Calculated properties

1. amorphous In-Ga oxide (In:Ga = 2:1), O atom (bonded to 3 In; 3.55 Å from the defect) at an O vacancy (charge +2; the missing O was bonded to 3 In and 1 Ga; nearest metals In at 2.3 Å, Ga at 2.4 Å, In at 2.5 Å, In at 3.2 Å and Ga at 3.5 Å): LAK on r2SCAN geometries (remark: such values missed their lab check; a learned potential made the glass) quadrupole coupling C_Q of ¹⁷O 4.92 MHz
2. polar orthorhombic (Pca21) ZrO₂ with Sc on 6.25% of the cation sites and V on 6.25% of the cation sites, stress-free, one SQS (Zr₂₈Sc₂V₂O₆₄), homogeneous switching, polar layers become spacers and spacers become polar: r2SCAN+rVV10 (remark: this method missed its lab check; real films switch at far lower fields) intrinsic coercive field from the path's steepest slope (forward) 5.3 MV/cm, intrinsic coercive field from the path's steepest slope (backward) 6.7 MV/cm
3. Al atom adsorbed on Rh(111) at an Al precoverage of 11.9 nm⁻², surface cell area 1.01 nm²: r2SCAN+rVV10//rev-vdW-DF2 (remark: the same calculation in rev-vdW-DF2 missed its lab check on clean surfaces; the surface itself rearranges; the layer rearranges into a higher form than its reference, and a lower one may exist; the search may have missed a lower arrangement of the layer; the slab's lower magnetic state isn't used) formation energy (against Al(s)) -0.87 eV, change in adsorption energy from the clean surface (positive if weaker) 0.20 eV
4. hafnium zirconate [Pc], F–Ta complex (F_O–Ta_Hf), ordered phase of the alloy, minimum-energy defect configuration at each q: hybrid DFT (HSE06) (remark: the pair may not be bound; the supercell may bias an open shell's anisotropy; its two charges lie on unlike sites or axes; not checked against measurements) transition level above the valence band top at a hydrostatic volume change of -1.5% (+2/+1) 4.448 eV, transition level above the valence band top at a hydrostatic volume change of +1.5% (+2/+1) 4.448 eV, transition level above the valence band top at -2% biaxial strain in the (001) plane (+2/+1) 4.408 eV, transition level above the valence band top at +2% biaxial strain in the (001) plane (+2/+1) 4.500 eV, transition level above the valence band top at -1% strain under uniaxial stress along [100] (+2/+1) 4.390 eV, transition level above the valence band top at +1% strain under uniaxial stress along [100] (+2/+1) 4.496 eV
5. ferroelectric orthorhombic hafnium(IV) oxide, Si–Zr complex (Si_Hf–Zr_Hf), charge -1, spin 1/2, about C1 symmetry, nucleus: O with 1 Si at 1.71 Å and 2 Hf at 2.11 to 2.23 Å, 1.71 Å from the atom with the most spin: r2SCAN on HSE06 geometries (remark: the electron may be partly the host's own) quadrupole coupling eQVzz/h of ¹⁷O 3.16 MHz, net spin on the atom (in its Voronoi cell) 0.047 electrons
6. indium zinc oxide (amorphous, 2 In per 1 Zn), O atom (bonded to 2 In and 2 Zn at 2.01 to 2.10 Å), pristine, quenched model 5: r2SCAN with semicore states (remark: such values missed their lab check; a learned potential made the glass) quadrupole coupling C_Q of ¹⁷O 2.29 MHz
7. protonolysis reaction SiH(CH₃)₃(g) + PH₃(g) → CH₃Si(CH₃)₂PH₂(g) + H₂(g): PBE0-D3(BJ)//ωB97X-D3(BJ) (remark: the same calculation in ωB97M-V missed its lab check on activation energies) activation enthalpy at 298 K (from separated reactants, singlet path) 224.7 kJ/mol
8. a single Ni adatom on Hf(0001): r2SCAN+rVV10 (remark: this method missed its lab check on metal adatoms; the program warned about an electronic state; the slab's magnetism may be an artefact) adsorption energy from the free atom (negative if bound) -4.856 eV
9. ferroelectric orthorhombic (Pca2_1) Hf₀.₅Zr₀.₅O₂(111) sandwiched between short-circuited Pt(111) electrodes, 6 cation planes thick, ordered alloy, fcc Pt strained to fit the film, abrupt single-domain model, polarization counted from cubic fluorite, with 1/2 O removed for each outermost cation at its top interface, polarized toward the top interface, at the interface that the polarization points away from: r2SCAN+rVV10 (remark: not checked against measurements; an electrode reconstructed) areal density of contacts from the film's Zr to the electrode's Pt 8.8 per nm², shortest length of contacts from the film's Zr to the electrode's Pt 3.11 Å, mean length of contacts from the film's Zr to the electrode's Pt 3.35 Å
10. diffusion of the F interstitial or interstitialcy in bulk rock-salt TiN: DFT (r2SCAN) (remark: not checked against measurements) migration barrier 1.14 eV
11. rhodium aluminide [Pm-3m], Ar at an interstitial site, lowest-energy site, Ar coordinated by 2 Al and 4 Rh: DFT (r2SCAN) shortest Ar-Al distance 2.17 Å, shortest Ar-Rh distance 2.23 Å, distance of Ar from the nearest ideal Al site 1.62 Å
12. GeSi3 [P-4m2], Ce on Si's site, an ordered alloy, on the 2g site with 2 Si + 2 Ge neighbours at a mean 2.38 Å: r2SCAN with HSE06 band edges (remark: a charge may not be stable; this method missed its lab check on levels) zero phonon line (hole capture at charge 0) 0.51 eV, relaxation energy (hole capture at charge 0) 0.36 eV, mean phonon energy (hole capture at charge 0) 12 meV, lower bound on the Huang Rhys factor (hole capture at charge 0) 28.6, classical barrier to nonradiative capture (hole capture at charge 0) 0.02 eV
13. indium gallium zinc oxide [P2/m], N at an interstitial site, Ga and Zn ordered in rows, charge 0, spin 1/2, about Cs symmetry, nucleus: Zn with 4 O at 1.96 to 1.99 Å, 3.22 Å from the atom with the most spin, mean of 2 alike: PBEsol on HSE06 geometries (remark: the isotropic part lacks core polarization) isotropic ⁶⁷Zn hyperfine coupling a -0.11 MHz, axial ⁶⁷Zn hyperfine coupling b (A∥ = a + 2b) 0.17 MHz
14. indium zinc oxide (amorphous, 1 In per 2 Zn), In atom (with a share of the trapped electrons; neighbours O at 2.07, 2.12, 2.21 and 2.25 Å; nearest metal Zn at 2.87 Å; 2.32 Å from the defect) at an O vacancy holding one H (charge -1; as H on metal; the missing O was bonded to 3 In and 1 Zn; nearest metals In at 2.2 Å, In at 2.2 Å, Zn at 2.3 Å, In at 2.3 Å and In at 3.1 Å): DFT (r2SCAN) (remark: not checked against measurements; a learned potential made the glass; it may ionize in a larger cell; metals trap two of the electrons, and in HSE06 such forms are almost never as stable as charge +1; without the cell's charged background, about 0.2 eV higher per unit of positive charge; with the core hole its sign may differ) initial-state In 1s binding-energy shift (relative to its element's mean in the defect-free film) 0.13 eV, initial-state In 1s binding-energy shift (relative to the same atom without the defect) 0.35 eV
15. bare hexagonal La2O3(0001), ligand transfer O* + Hacac → O-H* + acac*, which hands acac to a top La atom (originally bonded to 6 O), 1.20 nm² cell: HSE06-D3(BJ)//r2SCAN+rVV10 (remark: not checked against measurements) activation barrier (from the adsorbed state) 0.01 eV, transition-state energy (relative to the separated reactants) -1.19 eV, reverse barrier 0.86 eV, overall barrier (largest rise from any state to a later one) 0.01 eV
16. a bilayer of SnSSe (S-Sn-Se from the bottom) on SnSSe (Se-Sn-S from the bottom) in AcB CaB stacking, sites lettered from the bottom, anions in capitals: rev-vdW-DF2 (remark: not checked against measurements) valence band maximum relative to the vacuum above -6.176 eV, conduction band minimum relative to the vacuum above -5.435 eV
17. second intermediate in the aqueous cleavage of the Hf-O bond of Hf(OH)3-OY(OH)2(H2O) (a cluster model of doped or mixed HfO2) by HF2⁻, 3 further explicit waters, etchant at 1 mol/L, a path on which the metal first binds the new group; at this point: with the bond whole and a new group other than water on the metal: B3LYP-D4/C-PCM Hf-O distance (bond to the leaving group) 2.126 Å
18. moly disulfide, knocked-on sulfur atom, 2H polytype, bonded to 3 Mo, 150-atom supercell at 0 K, r2SCAN+rVV10 lattice, recoil along [-0.11 -0.89 1 -0.55], 104° off a bond direction, passing 1.1 Å from the S atom 4.7 Å ahead: r2SCAN molecular dynamics (remark: not checked against measurements; from the kinematics of one head-on collision with a free atom) minimum Xe ion energy to give the threshold recoil (for any lasting damage) 21.7 eV, minimum electron energy to give the threshold recoil (for any lasting damage) 171 keV
19. β-carborundum, B–B complex (B_C–B_C), 3C polytype, charge +1, spin 1/2, about Cs symmetry, nucleus: Si with 2 C at 1.83 to 1.84 Å and 2 B at 1.98 Å, 1.98 Å from the atom with the most spin: PBEsol on HSE06 geometries (remark: probably depends on the cell's size; the isotropic part lacks core polarization) isotropic ²⁹Si hyperfine coupling a 2.36 MHz, axial ²⁹Si hyperfine coupling b (A∥ = a + 2b) 1.25 MHz
20. H interstitial in amorphous In-Ga-Zn-O (In:Ga:Zn = 1:4:1), sample #6, 174 atoms: DD-PBE0 + transition-state theory with r2SCAN prefactors (remark: a learned potential made the glass; the activation energy is too high, to judge by measurements) activation energy of the defect's diffusivity (charge +1, 100 to 400 °C) 1.35 eV, log10 of the diffusivity's Arrhenius prefactor in cm²/s (charge +1, 100 to 400 °C) -1.2
21. HF-assisted H₂O₂ oxidation of the Si-Si bond of the Si model cluster SiHF₂-SiH₃ in aqueous solution, extra explicit H2O: 3, etchant: 1 M and preassociated, oxidation: multistep: LC-ωPBE-D3(BJ)/SMD//B3LYP-D4 (remark: this method missed its lab check; in ωB97M-V/SMD it lies below a neighboring minimum, so is no barrier from that side) Gibbs energy of the first transition state relative to the separated reactants (Si-O forms and H transfer, 25 °C) 36.4 kJ/mol
22. ZrO2 [P42/nmc], Ce on Zr's site: DD-RSH-CAM (remark: this charge state isn't settled) distance from the Ce atom to its nearest neighbour, O (charge +2) 2.15 Å, displacement of the Ce atom from the lattice site (charge +2) 0.07 Å
23. the first intermediate in the aqueous cleavage of the Ge-O bond of Ge(OGeH3)2(OH)-OGeH3 (a cluster model of GeO2) by HF, 3 further explicit waters, etchant at 1 mol/L, associative path; at this point: adduct: B3LYP-D4/C-PCM Ge-O distance (bond to the leaving group) 1.798 Å, Ge-F distance (new bond) 1.906 Å, angle between the new bond and the bond to the leaving group 89 degrees
24. the aqueous oxidation of the Ge-H bond of GeH2(GeH3)-H (a cluster model of germanium) by H2O2 with HF, 3 further explicit waters, etchant at 1 mol/L, its parts already together, one-step oxidation: ωB97M-V/SMD//B3LYP-D4 (remark: this method missed its lab check) Gibbs energy of the reactant complex relative to the separated reactants (25 °C) 23.5 kJ/mol, Gibbs energy of the product complex relative to the separated reactants (25 °C) -342.6 kJ/mol
25. H interstitial near the interface between HfO₂/SiO₂ and Si₀.₇₅Ge₀.₂₅(001) strained to Si, 1.3 Å into the amorphous SiO2 from interface 1, the upper (001) face of Si0.75Ge0.25 against SiO2, bonded to 1 Si at charge +1, bonded to 1 Si at charge -1, Fermi level at the VBM of Si0.75Ge0.25, against H2 molecules: hybrid DFT (HSE06) (remark: one site in one model; not checked against measurements) formation energy (charge -1) 1.04 eV
26. indium gallium oxide (amorphous, 1 In per 5 Ga), In atom (with a share of the trapped electrons; neighbours O at 2.12, 2.13, 2.13 and 2.51 Å; nearest metal Ga at 2.53 Å; 3.01 Å from the defect) at interstitial H (charge -1; as a hydroxyl; nearest metals Ga at 2.2 Å, Ga at 2.4 Å, In at 2.7 Å, In at 3.0 Å and Ga at 3.2 Å): r2SCAN ΔSCF (remark: not checked against measurements; a learned potential made the glass; metals trap two of the electrons, and in HSE06 such forms are almost never as stable as charge +1; includes a lasting rearrangement of the glass; without the cell's charged background, about 0.2 eV higher per unit of positive charge) core-level In 3d binding-energy shift (relative to its element's mean in the defect-free film) -0.07 eV
27. surface dissociation step CH₃CH(CH₃)C(CH₃)CH₃* + * → CH₃C(CH₃)C(CH₃)CH₃* + H* on Al/Ru-terminated RuAl(110): optB88-vdW//rev-vdW-DF2 (remark: the same calculation in rev-vdW-DF2 missed its lab check) activation barrier from the adsorbed reactant 0.02 eV
28. amorphous mixed oxide of indium, gallium and zinc in the atomic proportions 3:2:1, O atom (neighbours Ga at 1.91 Å (which has 3 O), Ga at 2.06 Å (6 O), In at 2.16 Å (4 O), In at 2.29 Å (6 O); 3.27 Å from the defect) at an O vacancy holding one H (charge -1; as H on metal; the missing O was bonded to 1 In, 2 Ga and 1 Zn; nearest metals Ga at 1.8 Å, In at 1.9 Å, Ga at 2.3 Å, Zn at 2.3 Å and Ga at 3.5 Å): HSE06 on r2SCAN geometries (remark: such values missed their lab check; a learned potential made the glass; metals trap two of the electrons, and in HSE06 such forms are almost never as stable as charge +1) quadrupole coupling C_Q of ¹⁷O 2.89 MHz, field-gradient asymmetry η 0.21
29. Ga₂O₃ (amorphous), Ga atom (neighbours O at 1.86, 1.91, 1.91 and 1.92 Å; nearest metal Ga at 2.82 Å; 1.78 Å from the defect) at an O vacancy with one H 2.9 Å away (charge 0; as H on metal; the missing O was bonded to 3 Ga; the metals nearest to the vacant site are Ga at 1.4 Å, Ga at 1.8 Å, Ga at 2.6 Å, Ga at 3.4 Å and Ga at 3.5 Å): HSE06 on r2SCAN geometries (remark: a learned potential made the glass; this form is never the stable one in HSE06) net s spin on the atom (in its PAW sphere) 0.019 electrons, net p spin on the atom (in its PAW sphere) 0.036 electrons, net d spin on the atom (in its PAW sphere) 0.021 electrons
30. α-cristobalite SiO2(101) with 4.9 single silanols per nm², band of the torsion of OH bonded to Si (mixed with the Si-O stretch of OH bonded to Hf and Si; one mode per cell) at the reacting site after the step O-Hf(OMe)3* → O-HfH(OMe)2* + H2C=O (earlier: Hf(OMe)4 monomer binds at O-H and loses OMe as MeOH), 1.6 nm² cell: DFT (PBEsol) (remark: not checked against measurements; another conformer than in r2SCAN+rVV10; the product may have lower forms; rough, from few k-points) infrared intensity (per cell, summed over both in-plane directions) 12 km/mol
31. amorphous phase of TiSi₂O₆, one Ne atom, at one cell's bottleneck, in a ring of 2 Ti, 4 Si and 6 O atoms, centred 1.91 Å from the nearest atom of the undisturbed glass, closest contact Ne to O 2.45 Å: rev-vdW-DF2 on r2SCAN+rVV10 geometries (remark: not checked against measurements; a learned potential made the glass; counted from a lower form of the glass) barrier to diffusion (highest point of the easiest path through the glass, relative to the lowest site) 0.64 eV
32. [1-10]-axis Σ11 (332) symmetric tilt CSL boundary with manganese solute atoms in body-centred cubic molybdenum, 1.07 at/nm² of solute: DFT (r2SCAN) (remark: this method missed its lab check) segregation energy from its most stable site in bulk Mo (negative if bound) (most stable site) -0.51 eV